Computed values

Task: estimate the GW (G0W0@r²SCAN) result for IrPTe (010) in Pca2_1, orthorhombic (12.1-Å-thick slab).
Answer: theoretical bandgap energy 1.31 eV

Q: What does r2SCAN give for I substituting for Te (5-fold site) in Ba2SnTe3 in P-1 (1 in 18) (remark: doubtful)?
A: The ΔE_sub is 0.33 eV.